Calculated properties

Calculations on Mn substituting for Pt (site 3 of 3) in Fe4Pt5Ni [P4/mmm] (20% Mn) with HSEsol yield a density of electronic states g(E) within roughly 0.4 eV on either side of the Fermi level of 0.410 states/eV per atom, a degree of spin polarisation around EF of -48.82 %, a total spin magnetic moment of the cell of 19.39 Bohr magnetons and a largest local spin magnetic moment μ_spin of 3.872 Bohr magnetons.
Calculations on Cr substituting for Fe (next to 4 B, 6 Co, 4 Fe and 1 Ni) in Fe3Co4NiB4 [Amm2] (1 in 9) with GGA-PBEsol yield a density of electronic states g(E) within roughly 0.4 eV on either side of the Fermi level of 0.952 states/eV per atom, a degree of spin polarisation around EF of -28.41 %, a total spin magnetic moment of the cell of 23.63 Bohr magnetons and a largest local spin magnetic moment μ_spin of 1.839 Bohr magnetons.
Calculations on H_i^{0} in Sc2Pd8Te [P4/mmm, no. 123] (supercell of 33 atoms) with r²SCAN yield a density of electronic states g(E) within roughly 0.4 eV on either side of the Fermi level of 0.266 states/eV per atom.
With r²SCAN+rVV10, we obtain for Mo3Ir2Ni [Amm2] a density of electronic states g(E) within roughly 0.4 eV on either side of the Fermi level of 0.801 states/eV per atom.